* monoclinic HfO2, V_Hf, spin state with total moment 0 μB for defect charge 0 and 1 μB for defect charge -1: DD-r2SCAN (remark: a lower electronic state was found; the carrier changes its orbital on the way; one vibration describes it poorly; from an extrapolated curve; such barriers missed their lab check, and real ones can be far lower) electron capture barrier E_b (classical, CCD, initial charge state q = 0) 0.00 eV